* hydrogen interstitial close to the amorphous Al<sub>2</sub>O<sub>3</sub>/amorphous In<sub>3</sub>GaZn<sub>2</sub>O<sub>8</sub> interface, distance to interface 2 = 3.6 Å, in a-In<sub>3</sub>GaZn<sub>2</sub>O<sub>8</sub>, CN(O) = 1 at q = +1, CN(In) = 1 and CN(Zn) = 1 at q = -1: DFT-HSE06 (remark: one site in one model; shallow levels aren't counted) stable charge across the gap of amorphous In3GaZn2O8 1 e
* aluminum on the indium site with added hydrogen near the interface of a-HfO<sub>2</sub> on a-In<sub>3</sub>GaZn<sub>2</sub>O<sub>8</sub>, d<sub>int</sub> = 6.9 Å (in a-In<sub>3</sub>GaZn<sub>2</sub>O<sub>8</sub>, from interface #1): DFT-HSE06 (remark: one site in one model; shallow levels aren't counted) stable charge across the gap of amorphous In3GaZn2O8 1 e